Calculated properties

DFT (LDA) predicts that Ga/Y co-doped zinc-blende AlN (8.33% Ga and 8.33% Y, as fractions of cation sites) (stress-free, Al40Ga4Y4N48 SQS supercell, one configuration) (remark: not checked against measurements) has an energy relative to the wurtzite phase of 49.3 meV per formula unit.

DFT-PBEsol gives zinc blende Zn0.67Mg0.33O with Sn on 4.17% of the cation sites and compensating vacancies on 4.17% of the cation sites (stress-free, one quasi-random Zn28Mg16Sn2O48 cell) (remark: not checked against measurements) an energy relative to the wurtzite phase of 57.6 meV per formula unit.

r2SCAN+rVV10 gives rock salt Zn0.67Mg0.33O with uncompensated vacancies on 4.17% of the O sites (stress-free, Zn32Mg16O46 SQS supercell, one configuration) (remark: this method missed its lab check) an energy relative to the wurtzite phase of 45.8 meV per formula unit.

DFT-PBEsol predicts that cubic zinc blende ZnO with S replacing 8.33% of the anions (σ = 0, Zn48O44S4 supercell) (remark: not checked against measurements) has an energy relative to the wurtzite phase of 15.7 meV per formula unit.

DFT-PBEsol predicts that Li/In co-doped zinc-blende ZnO (25% Li and 25% In, as fractions of cation sites) (stress-free, Zn24Li12In12O48 SQS supercell, one configuration) (remark: not checked against measurements) has an energy relative to the wurtzite phase of 32.7 meV per formula unit.

DFT (r2SCAN) gives Be/Hf co-doped zinc-blende AlN (25% Be and 25% Hf, as fractions of cation sites) (stress-free, Al24Be12Hf12N48 SQS supercell, one configuration) (remark: not checked against measurements) an energy relative to the wurtzite phase of 121.8 meV per formula unit.

DFT-PBEsol gives GaN in the flat-layer P6_3/mmc-type hexagonal structure (planarity imposed), with Li on 8.33% and Zr on 16.7% of cation sites (stress-free, Ga36Zr8Li4N48 SQS supercell, one configuration) (remark: not checked against measurements) an energy relative to the wurtzite phase of 240.5 meV per formula unit.

DFT (r2SCAN) predicts that zinc blende AlN with Be on 8.33% of the cation sites and Zr on 8.33% of the cation sites (stress-free, one quasi-random Al40Be4Zr4N48 cell) (remark: not checked against measurements) has an energy relative to the wurtzite phase of 45.3 meV per formula unit.

HSE06 on r2SCAN+rVV10 geometries gives AlN in the flat-layer P6_3/mmc-type hexagonal structure (planarity imposed), with In on 8.33% and La on 8.33% of cation sites (stress-free, Al40In4La4N48 SQS supercell, one configuration) (remark: not checked against measurements) an energy relative to the wurtzite phase of 306.5 meV per formula unit.

DFT (LDA) gives B/Lu co-doped zinc-blende AlN (4.17% B and 4.17% Lu, as fractions of cation sites) (stress-free, Al44B2Lu2N48 SQS supercell, one configuration) (remark: not checked against measurements) an energy relative to the wurtzite phase of 50.7 meV per formula unit.

DFT-PBEsol predicts that AlN in the flat-layer P6_3/mmc-type hexagonal structure (planarity imposed), with In on 16.7% and Gd on 16.7% of cation sites (stress-free, Al32In8Gd8N48 SQS supercell, one configuration) (remark: not checked against measurements) has an energy relative to the wurtzite phase of 243.4 meV per formula unit.

r2SCAN+rVV10 gives rocksalt-structured GaN with 12.5% of its cation sites taken by Li and 25% by Ti (stress-free, Ga30Ti12Li6N48 SQS supercell, one configuration) (remark: this method missed its lab check) an energy relative to the wurtzite phase of 355.4 meV per formula unit.

r2SCAN+rVV10 gives zinc blende ZnO doped with 8.33% Co on the cation sites (stress-free, Zn44Co4O48 SQS supercell, one configuration) (remark: not checked against measurements; a structure has almost no gap, so the k-mesh may be too coarse; an electronic state is unsure) an energy relative to the wurtzite phase of 16.2 meV per formula unit.

HSE06 on r2SCAN+rVV10 geometries gives zinc blende ZnS doped with 25% Ca on the cation sites (stress-free, Zn36Ca12S48 SQS supercell, one configuration) (remark: not checked against measurements) an energy relative to the wurtzite phase of 29.8 meV per formula unit.

DFT (LDA) predicts that rock salt AlN with Sr on 4.17% of the cation sites and Ti on 4.17% of the cation sites (stress-free, one quasi-random Al44Sr2Ti2N48 cell) (remark: the same calculation in r2SCAN+rVV10 missed its lab check) has an energy relative to the wurtzite phase of 247.3 meV per formula unit.

DFT (r2SCAN) predicts that layered hexagonal (held flat) GaN with Be on 4.17% of the cation sites and Sn on 4.17% of the cation sites (stress-free, one quasi-random Ga44Be2Sn2N48 cell) (remark: not checked against measurements) has an energy relative to the wurtzite phase of 469.0 meV per formula unit.

DFT (LDA) predicts that layered hexagonal (held flat) AlN with Fe on 16.7% of the cation sites (stress-free, one quasi-random Al40Fe8N48 cell) (remark: not checked against measurements; an electronic state is unsure) has an energy relative to the wurtzite phase of 76.0 meV per formula unit.

DFT (r2SCAN) predicts that Mg/Mo co-doped zinc-blende GaN (25% Mg and 8.33% Mo, as fractions of cation sites) (stress-free, Ga32Mg12Mo4N48 SQS supercell, one configuration) (remark: not checked against measurements) has an energy relative to the wurtzite phase of -15.5 meV per formula unit.

DFT (LDA) gives zinc blende BeO doped with 50% Mg on the cation sites (stress-free, Be24Mg24O48 SQS supercell, one configuration) (remark: not checked against measurements) an energy relative to the wurtzite phase of 68.8 meV per formula unit.

DFT (LDA) gives rocksalt-structured Al0.75Sc0.25N with 8.33% of its cation sites taken by Ca and 8.33% by Ti (stress-free, Al28Sc12Ti4Ca4N48 SQS supercell, one configuration) (remark: the same calculation in r2SCAN+rVV10 missed its lab check) an energy relative to the wurtzite phase of 12.2 meV per formula unit.

HSE06 on r2SCAN+rVV10 geometries predicts that GaN in the flat-layer P6_3/mmc-type hexagonal structure (planarity imposed), with Li on 8.33% and Hf on 16.7% of cation sites (stress-free, Ga36Hf8Li4N48 SQS supercell, one configuration) (remark: not checked against measurements) has an energy relative to the wurtzite phase of 266.2 meV per formula unit.

HSE06 on r2SCAN+rVV10 geometries predicts that GaN in the flat-layer P6_3/mmc-type hexagonal structure (planarity imposed), with Ca on 8.33% and Nb on 4.17% of cation sites (stress-free, Ga42Ca4Nb2N48 SQS supercell, one configuration) (remark: not checked against measurements) has an energy relative to the wurtzite phase of 378.5 meV per formula unit.

DFT-PBEsol predicts that layered hexagonal (held flat) Al0.67Sc0.33N with Zn on 4.17% of the cation sites and O on 4.17% of the anion sites (stress-free, one quasi-random Al30Sc16Zn2N46O2 cell) (remark: not checked against measurements) has an energy relative to the wurtzite phase of 51.3 meV per formula unit.

DFT (r2SCAN) predicts that rock-salt Zn0.67Mg0.33O doped with 4.17 at.% Be (cation basis) (stress-free, Zn30Mg16Be2O48 SQS supercell, one configuration) (remark: the same calculation in r2SCAN+rVV10 missed its lab check) has an energy relative to the wurtzite phase of 97.4 meV per formula unit.

DFT (LDA) gives Ga/La co-doped zinc-blende AlN (4.17% Ga and 4.17% La, as fractions of cation sites) (stress-free, Al44Ga2La2N48 SQS supercell, one configuration) (remark: not checked against measurements) an energy relative to the wurtzite phase of 41.5 meV per formula unit.

DFT (LDA) predicts that rock salt ZnO with Se on 8.33% of the anion sites (σ = 0, Zn48O44Se4 supercell) (remark: the same calculation in r2SCAN+rVV10 missed its lab check) has an energy relative to the wurtzite phase of 287.7 meV per formula unit.

DFT (LDA) gives Be/Hf co-doped zinc-blende GaN (16.7% Be and 16.7% Hf, as fractions of cation sites) (stress-free, Ga32Be8Hf8N48 SQS supercell, one configuration) (remark: not checked against measurements; sensitive to the k-mesh or electronic state) an energy relative to the wurtzite phase of 18.6 meV per formula unit.